{"formula": "Sb atom inserted into amorphous SiO₂", "case": "+1 charge state, Fermi level at the middle of the gap, averaged over supercells using the most stable site in each", "xc": "r2SCAN meta-GGA", "remark": "not checked against measurements; a learned potential made the glass", "solution energy referenced to bulk Sb [eV]": 3.04, "dissolution energy with respect to a free Sb atom [eV]": 0.50}
{"formula": "TaN", "sg": "P-62m", "case": "H trapped at a vacancy of Ta, the lowest of the inequivalent Ta sites, H next to 3 Ta and 6 N, including the vacancy's formation, H taken from H2 gas, removed Ta referred to the pure element", "xc": "r2SCAN+rVV10 on rescaled r2SCAN geometries", "remark": "not checked against measurements", "solution energy without ZPE correction [eV]": 2.91, "energy of solution corrected for zero-point vibrations using r2SCAN frequencies [eV]": 3.01}
{"formula": "an extra Ir atom in amorphous Ni50Ta50", "case": "relaxed from the largest voids, mean over sites", "xc": "r2SCAN meta-GGA", "remark": "not checked against measurements; a learned potential made the glass", "solution energy referenced to bulk Ir [eV]": -0.54, "E_sol at the TS of the minimum-barrier hop (vs. bulk Ir) [eV]": 1.15}
{"formula": "Ga atom inserted into amorphous InGaZnO₄", "case": "+3 charge state, Fermi level at the middle of the gap, averaged over supercells using the most stable site in each", "xc": "DD-PBE0 on r2SCAN geometries", "remark": "not checked against measurements; a learned potential made the glass", "dissolution energy with respect to a free Ga atom [eV]": -7.51}